First-principles data

| formula | space group | system | theory | remark | surface energy [J/m2] |
|---|---|---|---|---|---|
| NdCuOTe | P4/nmm | (102)-oriented surface | r2SCAN+rVV10 | - | 0.69 |
| In₄SbS₈ | Cm | (201)-oriented surface | r2SCAN+rVV10 | perhaps lowered by a distortion | 0.32 |
| AgCuGa₂Te₂Se₂ | C2 | (20-1)-oriented surface | r2SCAN+rVV10 | - | 0.42 |
| L10 FePt | P4/mmm | (102)-oriented surface | r²SCAN | - | 2.23 |
| Ca₂CdAs₂ | Cmc2₁ | (001)-oriented surface | r²SCAN | may be polar | 0.76 |
| Cd₂HfO₄ | C2/m | (31-1)-oriented surface | r²SCAN | - | 0.90 |
| GaBi₂Te | P4/mmm | (211)-oriented surface | r2SCAN+rVV10 | perhaps lowered by a distortion | 0.31 |
| hexagonal La(OH)3 | P63/m | (10-10) surface | r²SCAN | - | 0.40 |